Simulation summary

* Cu3Ir4O12 (Im-3): r2SCAN+U Cu 3d projected DOS at the Fermi level (states/eV per Cu atom) 0.052, Ir 5d projected DOS at the Fermi level (states/eV per Ir atom) 1.00, O 2p projected DOS at the Fermi level (states/eV per O atom) 0.30